Simulation summary

We ran PET-OMAD-S (machine-learned potential) on GaAlNAs in No. 160 (remark: without LO-TO splitting) and found that its highest zone-center phonon is 654 cm⁻¹.
When 2H-WS2 in P63/mmc is calculated with rev-vdW-DF2, the lowest optical phonon at the zone centre (negative if imaginary) is 26.63 cm⁻¹.